First-principles data

compound	symmetry	system	method	result
tetragonal Cu3YBa2O6	P4/mmm	-	r2SCAN+U	magnetic moment 0.00 μB per atom
Al4GeSiAs4	Pmn21	-	r2SCAN meta-GGA	lattice thermal conductivity along a at 300 K by the Boltzmann equation in r2SCAN 76.81 W/(m K); lattice thermal conductivity along b at 300 K by the Boltzmann equation in r2SCAN 54.01 W/(m K); lattice thermal conductivity along c at 300 K by the Boltzmann equation in r2SCAN 66.51 W/(m K); free path beyond which half of the heat is carried at 300 K by the Boltzmann equation in r2SCAN 382.6 nm; mean lattice thermal conductivity with one isotope of each element at 300 K by the Boltzmann equation in r2SCAN 69.37 W/(m K); share of the heat-carrying phonons' scattering that is by four-phonon collisions at 300 K by the Boltzmann equation in r2SCAN 14.7 %
Sr2BiF2	I4/mmm	-	r2SCAN+rVV10	formation energy -3.00 eV per atom
Y4C3	I-43d	-	strained cells' stresses (r2SCAN)	longitudinal modulus, as AMSET was given it 119 GPa
Cu2Ge2HI3	P3m1	-	HSE06+D3	formation energy -0.13 eV per atom
(C2H6)(CH4)(HCl)2(PClF2)	P1	-	r2SCAN+rVV10	density 1.36 g/cm³; energy above competing phases 39 meV/atom; cohesive energy 3.51 eV/atom
Ga2Al	P-3m1	-	r2SCAN meta-GGA	magnetic moment 0.00 μB per atom
FeGeO4H	Pm	-	r2SCAN+U	magnetic moment 0.00 μB per atom
MgBe7O8	P3m1	temperature: 300, grain: 20	HSE06 hybrid DFT	lattice thermal conductivity along c at 300 K by the Boltzmann equation in HSE06 28.81 W/(m K)
AuBiTe	C2/c	-	r2SCAN+rVV10	density 10.39 g/cm³; energy above competing phases 30 meV/atom; cohesive energy 3.08 eV/atom
NbON (niobium(V) oxynitride)	Pbca	(1 0 0) surface plane	r2SCAN+rVV10	ionization energy 7.03 eV
SiS2 (silicon(IV) sulfide)	I4122	temperature: 300	Boltzmann equation in r2SCAN	mean lattice thermal conductivity at 300 K by the Boltzmann equation in r2SCAN 2.99 W/(m K); lattice thermal conductivity in r2SCAN at 300 K in the worst direction 1.52 W/(m K); ratio of the lattice thermal conductivity in r2SCAN at 300 K in the best direction to that in the worst 3.9; mean width of the phonons, as a share of their frequency, in r2SCAN at 300 K 1.4 %; share of the lattice thermal conductivity that is tunnelling between modes at 300 K by the Boltzmann equation in r2SCAN 14.11 %